Calculated properties

- diamond cubic Si, V(Si)-Ge(Si) pair, charge -1, spin 3/2, about C3v symmetry, nucleus: Si with 4 Si at 2.36 to 2.37 Å, 2.37 Å from the atom with the most spin, mean of 3 alike: r2SCAN on HSE06 geometries (remark: the ground state is unsure) Voronoi spin population of the atom 0.042 electrons